DFT results

reaction SbF2Br(g) + e⁻ → SbF2⁺(g) + Br(g) + 2e⁻; ωB97M-V//ωB97X-D3(BJ) (remark: not checked against measurements); thermochemical onset at 0 K 11.58 eV
gas-phase oxidative addition IrCp(CO) + SiH2Cl2 → Ir(SiH2Cl)CpCl(CO); collision theory for hard spheres 5 Å across (remark: not checked against measurements; no saddle was found, and the real rate may be far lower; needs a change of spin, so may be far slower; may be far slower at low pressure); upper-bound log10 k_inf (singlet pathway, T = 100 °C, k_inf in cm3 molecule-1 s-1) -9.6; upper-bound log10 k_inf (singlet pathway, T = 200 °C, k_inf in cm3 molecule-1 s-1) -9.5; upper-bound log10 k_inf (singlet pathway, T = 300 °C, k_inf in cm3 molecule-1 s-1) -9.5; upper-bound log10 k_inf (singlet pathway, T = 400 °C, k_inf in cm3 molecule-1 s-1) -9.5
O-vacancy defect near the interface of an amorphous Al2O3 film on amorphous SiO2, 1.2 Å into the amorphous Al2O3 from interface 1, total charge 0, reaction: the O vacancy + H2 → 2 H on its cations; r2SCAN (remark: one path at one site in one model; not checked against measurements); activation energy of the forward reaction 0.25 eV; activation energy of the reverse reaction 2.70 eV; ΔE_rxn -2.45 eV
melt-quenched amorphous InGaZnO4 (quench rate 270 K/ps), O atom (bonded to 2 In and 1 Ga; 3.82 Å from the defect) at an O vacancy holding one H (charge +1; as H on metal; the missing O was bonded to 2 In and 2 Zn; nearest metals Zn at 2.0 Å, Zn at 2.0 Å, In at 2.1 Å, Zn at 3.2 Å and Ga at 3.3 Å); r2SCAN (remark: such values missed their lab check; a learned potential made the glass; includes a lasting rearrangement of the glass); ¹⁷O QCC (C_Q) 5.21 MHz; EFG asymmetry parameter η 0.52